Crystal	System	Method	Remark	Closest As-Ni separation at the solute atom [Å]	Closest As-Si separation at the solute atom [Å]	Bader charge of the As solute [e]	Voronoi cell volume of the As solute [Å^3]
As substitution for Si at the Si-terminated NiSi<sub>2</sub>(111) ∥ N-terminated TiN(111) CSL interface	ground-state solute site, one solute per 0.88 nm² of interface, lattice-matched at 7:12 surface cells with a 10.9° twist, TiN strained by -2.8% and -2.8%	r²SCAN	an idealized interface, with no sites tried inside the TiN	2.29	2.68	-0.22	14.4